Relaxed structures from a DFT study of these cases:
- a bilayer of α-In2Se3-type In2S3 (fourfold side up) on α-In2Se3-type In2S3 (fourfold side down) in AbBcA BaCcB stacking; at +4% biaxial strain, sites lettered from the bottom, anions in capitals
- a bilayer of α-In2Se3-type In2S3 (fourfold side up) on α-In2Se3-type In2S3 (fourfold side down) midway between AbBcA BaCcB and AbBcA CbAaC stacking; at +4% biaxial strain, sites lettered from the bottom, anions in capitals
- a bilayer of α-In2Se3-type In2S3 (fourfold side up) on α-In2Se3-type In2S3 (fourfold side down) in AbBcA AcBbA stacking; at +4% biaxial strain, sites lettered from the bottom, anions in capitals
- a bilayer of α-In2Se3-type In2S3 (fourfold side up) on α-In2Se3-type In2S3 (fourfold side down) sliding from AbBcA BaCcB to AbBcA CbAaC stacking; at +4% biaxial strain, sites lettered from the bottom, anions in capitals
- a bilayer of α-In2Se3-type In2S3 (fourfold side up) on α-In2Se3-type In2S3 (fourfold side down) with its upper layer shifted 1/6 of the cell's long diagonal from AbBcA AcBbA stacking; at +4% biaxial strain, sites lettered from the bottom, anions in capitals
- a bilayer of α-In2Se3-type In2S3 (fourfold side up) on α-In2Se3-type In2S3 (fourfold side down) with its upper layer shifted 5/12 of the cell's long diagonal from AbBcA AcBbA stacking; at +4% biaxial strain, sites lettered from the bottom, anions in capitals

They can include metastable forms, forms that only their symmetry keeps from distorting, and reference structures, such as a clean host or a free molecule. Many lattices were held, and may come from another functional.

A free-standing sheet (4 In and 6 S atoms), relaxed in r2SCAN+rVV10:
10
Lattice="3.4834 -2.0112 0 3.4834 2.0112 0 0 0 30" pbc="T T F"
S 0 0 6.927
In 2.322 0 7.981
S 2.322 0 10.371
In 4.645 0 11.954
S 0 0 13.084
S 0 0 16.916
In 4.645 0 18.046
S 2.322 0 19.629
In 2.322 0 22.019
S 0 0 23.073

A free-standing sheet (4 In and 6 S atoms), relaxed in r2SCAN+rVV10 with the layers' lateral shift held:
10
Lattice="3.4834 -2.0112 0 3.4834 2.0112 0 0 0 30" pbc="T T F"
S 0.135 0 7.199
In 2.465 0 8.253
S 2.288 0 10.638
In 4.529 0 12.226
S 6.839 0 13.354
S 1.285 0 16.648
In 5.928 0 17.775
S 3.533 0 19.363
In 3.331 0 21.745
S 1.017 0 22.799

A free-standing sheet (4 In and 6 S atoms), relaxed in r2SCAN+rVV10:
10
Lattice="3.4834 -2.0112 0 3.4834 2.0112 0 0 0 30" pbc="T T F"
S 0 0 7.408
In 2.322 0 8.461
S 2.322 0 10.851
In 4.645 0 12.433
S 0 0 13.558
S 2.322 0 16.443
In 0 0 17.566
S 4.645 0 19.148
In 4.645 0 21.539
S 2.322 0 22.592

A free-standing sheet (4 In and 6 S atoms), relaxed in r2SCAN+rVV10 with the layers' lateral shift held:
10
Lattice="3.4834 -2.0112 0 3.4834 2.0112 0 0 0 30" pbc="T T F"
S 6.893 0 7.374
In 2.244 0 8.428
S 2.345 0 10.816
In 4.706 0 12.399
S 0.068 0 13.524
S 2.86 0 16.477
In 0.537 0 17.6
S 5.209 0 19.183
In 5.278 0 21.573
S 2.953 0 22.626

A free-standing sheet (4 In and 6 S atoms), relaxed in r2SCAN+rVV10 with the layers' lateral shift held:
10
Lattice="3.4834 -2.0112 0 3.4834 2.0112 0 0 0 30" pbc="T T F"
S 6.958 0 7.323
In 2.313 0 8.377
S 2.323 0 10.767
In 4.65 0 12.349
S 0.012 0 13.474
S 3.496 0 16.526
In 1.167 0 17.651
S 5.807 0 19.233
In 5.796 0 21.623
S 3.474 0 22.677

A free-standing sheet (4 In and 6 S atoms), relaxed in rev-vdW-DF2:
10
Lattice="3.5041 -2.0231 0 3.5041 2.0231 0 0 0 30" pbc="T T F"
S 0 0 6.918
In 2.336 0 7.992
S 2.336 0 10.405
In 4.672 0 11.981
S 0 0 13.134
S 0 0 16.866
In 4.672 0 18.019
S 2.336 0 19.595
In 2.336 0 22.008
S 0 0 23.082

A free-standing sheet (4 In and 6 S atoms), relaxed in rev-vdW-DF2 with the layers' lateral shift held:
10
Lattice="3.5041 -2.0231 0 3.5041 2.0231 0 0 0 30" pbc="T T F"
S 0.161 0 7.206
In 2.505 0 8.28
S 2.297 0 10.686
In 4.535 0 12.269
S 6.854 0 13.422
S 1.311 0 16.581
In 5.98 0 17.732
S 3.562 0 19.314
In 3.329 0 21.718
S 1.002 0 22.792

A free-standing sheet (4 In and 6 S atoms), relaxed in rev-vdW-DF2:
10
Lattice="3.5041 -2.0231 0 3.5041 2.0231 0 0 0 30" pbc="T T F"
S 0 0 7.397
In 2.336 0 8.47
S 2.336 0 10.884
In 4.672 0 12.459
S 0 0 13.608
S 2.336 0 16.392
In 0 0 17.541
S 4.672 0 19.116
In 4.672 0 21.53
S 2.336 0 22.603

A free-standing sheet (4 In and 6 S atoms), relaxed in rev-vdW-DF2 with the layers' lateral shift held:
10
Lattice="3.5041 -2.0231 0 3.5041 2.0231 0 0 0 30" pbc="T T F"
S 6.926 0 7.362
In 2.249 0 8.435
S 2.362 0 10.847
In 4.74 0 12.424
S 0.075 0 13.573
S 2.875 0 16.427
In 0.539 0 17.576
S 5.24 0 19.152
In 5.311 0 21.565
S 2.972 0 22.639

A free-standing sheet (4 In and 6 S atoms), relaxed in rev-vdW-DF2 with the layers' lateral shift held:
10
Lattice="3.5041 -2.0231 0 3.5041 2.0231 0 0 0 30" pbc="T T F"
S 6.994 0 7.312
In 2.322 0 8.385
S 2.338 0 10.799
In 4.681 0 12.374
S 0.017 0 13.524
S 3.521 0 16.476
In 1.177 0 17.626
S 5.843 0 19.201
In 5.826 0 21.615
S 3.49 0 22.688

A free-standing sheet (4 In and 6 S atoms), relaxed in optB86b-vdW:
10
Lattice="3.4966 -2.0187 0 3.4966 2.0187 0 0 0 30" pbc="T T F"
S 0 0 6.922
In 2.331 0 7.999
S 2.331 0 10.41
In 4.662 0 11.985
S 0 0 13.14
S 0 0 16.86
In 4.662 0 18.015
S 2.331 0 19.59
In 2.331 0 22.001
S 0 0 23.078

A free-standing sheet (4 In and 6 S atoms), relaxed in optB86b-vdW with the layers' lateral shift held:
10
Lattice="3.4966 -2.0187 0 3.4966 2.0187 0 0 0 30" pbc="T T F"
S 0.174 0 7.219
In 2.513 0 8.296
S 2.288 0 10.697
In 4.515 0 12.283
S 6.828 0 13.436
S 1.335 0 16.568
In 5.997 0 17.72
S 3.572 0 19.304
In 3.283 0 21.699
S 0.964 0 22.777

A free-standing sheet (4 In and 6 S atoms), relaxed in optB86b-vdW:
10
Lattice="3.4966 -2.0187 0 3.4966 2.0187 0 0 0 30" pbc="T T F"
S 0 0 7.393
In 2.331 0 8.47
S 2.331 0 10.881
In 4.662 0 12.457
S 0 0 13.607
S 2.331 0 16.393
In 0 0 17.543
S 4.662 0 19.118
In 4.662 0 21.53
S 2.331 0 22.607

A free-standing sheet (4 In and 6 S atoms), relaxed in optB86b-vdW with the layers' lateral shift held:
10
Lattice="3.4966 -2.0187 0 3.4966 2.0187 0 0 0 30" pbc="T T F"
S 6.907 0 7.358
In 2.24 0 8.435
S 2.359 0 10.843
In 4.733 0 12.42
S 0.078 0 13.571
S 2.866 0 16.429
In 0.535 0 17.58
S 5.227 0 19.156
In 5.303 0 21.566
S 2.969 0 22.643

A free-standing sheet (4 In and 6 S atoms), relaxed in optB86b-vdW with the layers' lateral shift held:
10
Lattice="3.4966 -2.0187 0 3.4966 2.0187 0 0 0 30" pbc="T T F"
S 6.979 0 7.31
In 2.316 0 8.387
S 2.334 0 10.797
In 4.671 0 12.373
S 0.017 0 13.525
S 3.514 0 16.475
In 1.175 0 17.627
S 5.83 0 19.203
In 5.813 0 21.613
S 3.482 0 22.69

A free-standing sheet (4 In and 6 S atoms), relaxed in LDA:
10
Lattice="3.4446 -1.9887 0 3.4446 1.9887 0 0 0 30" pbc="T T F"
S 0 0 7.051
In 2.296 0 8.106
S 2.296 0 10.485
In 4.593 0 12.023
S 0 0 13.157
S 0 0 16.843
In 4.593 0 17.977
S 2.296 0 19.515
In 2.296 0 21.894
S 0 0 22.949

A free-standing sheet (4 In and 6 S atoms), relaxed in LDA with the layers' lateral shift held:
10
Lattice="3.4446 -1.9887 0 3.4446 1.9887 0 0 0 30" pbc="T T F"
S 0.121 0 7.33
In 2.424 0 8.386
S 2.263 0 10.76
In 4.492 0 12.302
S 6.774 0 13.437
S 1.248 0 16.565
In 5.836 0 17.699
S 3.485 0 19.239
In 3.324 0 21.613
S 1.033 0 22.669

A free-standing sheet (4 In and 6 S atoms), relaxed in LDA:
10
Lattice="3.4446 -1.9887 0 3.4446 1.9887 0 0 0 30" pbc="T T F"
S 0 0 7.573
In 2.296 0 8.628
S 2.296 0 11.008
In 4.593 0 12.545
S 0 0 13.678
S 2.296 0 16.323
In 0 0 17.455
S 4.593 0 18.992
In 4.593 0 21.372
S 2.296 0 22.427

A free-standing sheet (4 In and 6 S atoms), relaxed in LDA with the layers' lateral shift held:
10
Lattice="3.4446 -1.9887 0 3.4446 1.9887 0 0 0 30" pbc="T T F"
S 6.81 0 7.536
In 2.214 0 8.591
S 2.322 0 10.969
In 4.656 0 12.507
S 0.072 0 13.641
S 2.832 0 16.36
In 0.536 0 17.492
S 5.152 0 19.03
In 5.214 0 21.409
S 2.915 0 22.464

A free-standing sheet (4 In and 6 S atoms), relaxed in LDA with the layers' lateral shift held:
10
Lattice="3.4446 -1.9887 0 3.4446 1.9887 0 0 0 30" pbc="T T F"
S 6.866 0 7.484
In 2.271 0 8.539
S 2.303 0 10.918
In 4.61 0 12.455
S 0.025 0 13.589
S 3.469 0 16.411
In 1.166 0 17.545
S 5.747 0 19.082
In 5.716 0 21.461
S 3.421 0 22.516

A free-standing sheet (4 In and 6 S atoms), relaxed in r2SCAN+rVV10 with the layers' lateral shift held:
10
Lattice="3.4834 -2.0112 0 3.4834 2.0112 0 0 0 30" pbc="T T F"
S 3.479 1.904 7.276
In 2.318 -0.114 8.33
S 2.319 0.032 10.716
In 4.648 0.093 12.302
S 3.492 -1.915 13.428
S 3.492 0.406 16.572
In 1.164 0.41 17.698
S 5.802 0.471 19.284
In 5.801 0.617 21.67
S 3.479 0.61 22.724
